DFT results

Within r²SCAN, Ru self-diffusion along the (10-13)[1-210] symmetric tilt grain boundary in hcp Ru (remark: this method missed its lab check) is found to have an activation energy including any defect formation (along [1-210]) of 2.92 eV, an activation energy including any defect formation (along [30-3-2]) of 4.60 eV and an activation energy in the easiest direction minus the bulk's of -2.35 eV.